First-principles data

| Formula | Symmetry | Case | Method | Remark | Result | measured |
|---|---|---|---|---|---|---|
| Mo$_2$AsS$_2$ | #11 | (010) surface, 9.5-Å-thick slab | r²SCAN+SOC | - | work function 4.5 eV | - |
| InAlGaNAs$_2$ | #1 | - | PBEsol | - | volume 20 Å³ per atom | - |
| LaPtAs | #194 | germanium replacing arsenic (GeAs), 1 in every 12 substituted | r²SCAN+rVV10 | - | substitution energy 0.7 eV | - |
| ordered MgSe$_{0.4}$S$_{0.4}$Te$_{0.2}$ | #8 | - | PBEsol | - | energy of formation -1.2 eV per atom | - |
| Pd$_8$AuIn$_2$ | #71 | - | PBEsol | - | volume 16 Å³ per atom | - |
| Sr$_2$IrNiO$_6$ | #87 | (100) surface, 5.5-Å-thick slab | LDA | - | work function 4.8 eV | - |
| BaFe$_2$Se$_4$ | #87 | (101) surface, 8.6-Å-thick slab | r2SCAN | not the ground state; doubtful | electron affinity 4.9 eV | - |
| ordered TiSe$_{2.5}$S$_{0.5}$ | #6 | - | r²SCAN+D3(BJ) | - | calculated band gap 0.2 eV | - |
| CoTeMoO$_6$ | - | neutral oxygen vacancy (VO) (1-fold site) in a sheet, 36-atom host supercell | r²SCAN+rVV10 | not the ground state; doubtful | ionization potential 5.5 eV | - |
| ordered Sb$_2$Se$_{1.25}$S$_{0.25}$Te$_{1.5}$ | #8 | - | r²SCAN+D3(BJ) | - | mean electron mass 0.17 electron masses | - |
| ZrCoSi | #11 | (010) surface, 5.7-Å-thick slab | r2SCAN | - | mean distance to the nearest neighbour 2.402 Å; distance between the film's outermost nuclei 4.058 Å; shortest distance between two atoms 2.226 Å | - |
| Ta$_2$CrS$_5$Se | #8 | bismuth replacing selenium (BiSe), 1 in every 4 substituted | r²SCAN+D3(BJ) | - | substitution energy 1.8 eV | - |
| BaVF$_6$ | #166 | - | HISS | doubtful | mean electron mass 7.74 electron masses | - |
| Y$_6$GaSn$_2$ | #189 | (10$\bar{1}$0) surface, 7.1-Å-thick slab | HSE06 | doubtful: it includes the strain energy of another functional's geometry | surface energy 1.1 J/m² | - |
| VNiPtSi$_3$ | #24 | - | AM05 | - | net moment 0.1 μB per atom | - |
| CaBiBS$_4$ | #12 | 2D slab, number of layers: 1 | r²SCAN+D3(BJ) | - | electron affinity 3.7 eV | - |
| HfSnS$_3$Se | #156 | phosphorus replacing sulfur (PS) (site 4 of 6), 1 in every 18 substituted | HSE06+D3(BJ) | doubtful | calculated widest gap near the Fermi level 0.763 eV | - |
| RuCo6 | R-3 | - | GAM | doubtful: it includes the strain energy of another functional's geometry | energy of formation 0.1 eV per atom | - |
| BaCuCrAs₂ | I-4m2, No. 119 | (100) face, 4.1 Å film | MVS | - | net moment 0.6 μB per atom | - |
| TaWMo$_4$ | #65 | - | MS-PBEl | - | density of states within about 0.2 eV of the Fermi level 0.471 states/eV per atom | - |
| Rh$_2$Si | #62 | (010) surface, 7.8-Å-thick slab | HSE06 | - | work function 4.9 eV | - |
| ordered SnCd$_{0.25}$Hg$_{0.75}$Se$_2$ | #160 | - | r²SCAN+D3(BJ) | - | energy of formation -0.2 eV per atom | - |
| WPd$_4$Au | #47 | - | SevenNet-0 (machine-learned potential) | - | bulk modulus 184 GPa | - |
| SnAsSe$_3$ | #186 | 2D slab, 3 monolayers | MS-PBEl | - | density of states within about 0.2 eV of the Fermi level 0.508 states/eV per atom | - |
| Pb$_3$O$_4$ (lead(II,IV) oxide) | #55 | tellurium replacing lead (TePb) (site 1 of 2), 16.7% Te doping | HSE06 | - | calculated widest gap near the Fermi level 1.270 eV; calculated gap between filled and empty levels 1.270 eV | undoped Pb3O4 (red lead, P42/mbc): band gap 2.14 eV |
| In$_5$Ga$_3$NAs$_7$ | #146 | - | PET-OMat-S (machine-learned potential) | - | bulk modulus 51 GPa | - |
| HfZr$_2$Rh$_3$ | #71 | (010) surface, 8.7-Å-thick slab | HSE06 | - | density of states within about 0.2 eV of the Fermi level 0.630 states/eV per atom | - |
| Sr$_2$Zn$_4$AlGe$_3$ | #115 | neutral germanium vacancy (VGe) (4-fold site), 30-atom host supercell | LDA | - | density of states within about 0.4 eV of the Fermi level 0.270 states/eV per atom | - |
| MgSc2Ni | P4/mmm | neutral H interstitial, 32-atom cell | optPBE-vdW | - | density of states within about 0.4 eV of the Fermi level 0.781 states/eV per atom | - |
| RbLiTe | #129 | neutral tellurium vacancy (VTe), 48-atom host supercell | HSE06 | - | mean outward shift of the defect site's first shell of neighbours 0.017 Å; largest shift of a host atom 0.034 Å | - |
| TaMo$_6$ | #148 | niobium replacing tantalum (NbTa), 1 in every 5 substituted | SevenNet-l3i5 (machine-learned potential) | - | substitution energy 0.2 eV | - |
| Ag$_2$CdSnTe$_2$SSe | #1 | - | M06-2X | - | median energy of the optical transitions 7.583 eV | - |